a-Si₆₂N₃₈ (ρ = 2.305 g/cm³) was studied in r²SCAN+rVV10 (remark: a learned potential made the glass), where its harmonic phonon specific heat at 500 K equals 0.917 J/(g K) and its harmonic phonon specific heat at 600 K equals 0.965 J/(g K).